Calculated properties

crystal, space group, case, method, remark, E_surf [J m-2]
φ-AgIn2, I4/mcm, "(100) surface, 6.8 Å film", BEEF-vdW, doubtful: it includes the strain energy of another functional's geometry, 0.46
Ta4IrCo, P4/mcc, "(101) surface, 9.8 Å film", PBEsol, -, 2.91
monoclinic lanthanum(III) sulfide (010), C2/m, 6.3 Å thick film, PET-MAD-S 1.6 (machine-learned potential), -, 0.54
hexagonal gadox (10-11), -, 11.8 Å thick film, r2SCAN, -, 1.71
UCu2Ge2, I4/mmm, "(100) surface, 4.0 Å film", HSE06, doubtful: it includes the strain energy of another functional's geometry, 1.51
M-type gadolinium orthotantalate (010), C2/c, 5.5 Å thick film, PBEsol, -, 1.39
hexagonal Mg-Pd-Al compound Mg2PdAl (0001), P63/mmc, 8.6 Å thick film, vdW-DF-C09, doubtful: it includes the strain energy of another functional's geometry, 1.11
NH4At, P-43m, "(110) surface, 9.2 Å film", r2SCAN, -, 0.15
cubic Mg2RuH6 (magnesium ruthenium hydride), Fm-3m, "(111) slab, 11.4 Å thick film", PBEsol, -, 0.56
Ag8Sb, I4/mmm, "(110) surface, 12.3 Å film", r2SCAN, -, 1.10
cubic Eu-Hg compound EuHg (110), Pm-3m, 13.4 Å thick film, HISS, doubtful: it includes the strain energy of another functional's geometry, 0.57
cubic Ir-Rh compound IrRh3 (111), Pm-3m, 6.6 Å thick film, PBEsol, -, 2.50